H solute at the (213̄1) twin boundary in hexagonal close-packed Ru, area per solute atom of 0.93 nm² by RPBE (remark: the same calculation in r2SCAN missed its lab check) -> ΔE_seg for the lowest-energy segregation site, bulk Ru interstitial reference (negative = attractive) -0.37 eV